{"compound": "low-density amorphous InGaZnO4 (4.75 g/cm³)", "system": "O atom (neighbours Ga at 1.88 Å (which has 4 O), In at 2.03 Å (5 O), In at 2.11 Å (3 O); 3.15 Å from the defect) at an O vacancy (charge 0; the missing O was bonded to 1 In and 2 Ga; nearest metals In at 1.6 Å, Ga at 1.6 Å, Ga at 2.5 Å, Ga at 3.3 Å and Ga at 3.6 Å)", "method": "HSE06 ΔSCF on r2SCAN geometries", "remark": "not checked against measurements; a learned potential made the glass; includes a lasting rearrangement of the glass", "O 1s BE shift vs. mean O BE of the defect-free film [eV]": -0.36}